DFT results

With LDA, we obtain for a Ti_As center in a sheet of AsInS₃ (sublattice concentration 1/4) (remark: doubtful) a work function of 5.45 eV.

Calculations on BrCa₄ClH₆ (No. 12) with r²SCAN yield a mean distance from Br to its 14 nearest neighbours of 3.188 Å and a mean distance from Cl to its 14 nearest neighbours of 3.164 Å.

Calculations on an intermetallic Sc₂CuGa₂(0 1 0) slab (No. 12) (8.2 Å thick) with AM05 (remark: doubtful: it includes the strain energy of another functional's geometry) yield a surface energy of 1.76 J/m².

With vdW-DF-C09, we obtain for AgAsLi₂S₄ (No. 121) a formation energy of -0.64 eV per atom.

With HSE06+D3(BJ), we obtain for hafnium titanium vanadium telluride (Hf₂TiVTe₈) (No. 12) a magnetic moment of 0.14 μB per atom.

Calculations on an intermetallic VRh₃(0001) slab (No. 194) (12.8 Å thick) with OFR2 yield a density of states within about 0.2 eV of the Fermi level of 1.050 states/eV per atom.

Calculations on scandium indium chromium oxide (ScIn₂CrO₆) (No. 146) with TASK yield a largest spin moment on one atom of 3.056 μB.

With SevenNet-l3i5 (machine-learned potential), we obtain for a V_Zr⁰ center (next to 2 C and 1 O) in COZr₄ (No. 30) (24-atom host supercell, chemical potentials taken from the elemental phases) a formation energy of 2.25 eV.

With LDA+U, we obtain for barium nickel oxide (BaNiO₂) (No. 152) an electron effective mass of 0.62 electron masses.

Calculations on an intermetallic FeCo₇(11-20) slab (No. 187) (4.9 Å thick) with r²SCAN (remark: doubtful: the cells may differ in a second way, such as a distortion that only some of them made, so their differences needn't come from the stated change) yield a surface energy of 2.39 J/m².

With BLYP, we obtain for Ca3Al2Ge4 (C2/m) (remark: doubtful: it includes the strain energy of another functional's geometry) a formation energy of -0.56 eV per atom.

With MS2, we obtain for the (0 0 1) surface plane of calcium tin fluoride (CaSnF₆) (No. 225) (12.7 Å thick) an electron affinity of 3.94 eV.

With HSE06, we obtain for a K_Mo center in 2H-MoTe₂ (sublattice concentration 1/8) a theoretical gap between filled and empty levels of 0.000 eV.

With LDA, we obtain for a Rb_Sr center (6-fold site) in palmierite-type O₈Sr₃V₂ (sublattice concentration 1/12) (remark: doubtful: the moment doesn't fit the electron count, so bands are partly filled on this k-mesh) a net spin moment of the cell of 0.766 μB and a largest spin moment on one atom of 0.044 μB.

Calculations on cesium vanadium fluoride (CsVF₃) (No. 221) with r²SCAN yield a largest spin moment on one atom of 2.463 μB.

With MACE-MPA-0 (machine-learned potential), we obtain for an Al_Mg center in magnesium cadmium zinc oxide (MgCd₃Zn₂O₆) (No. 146) (sublattice concentration 1/4) a substitution energy of -1.28 eV.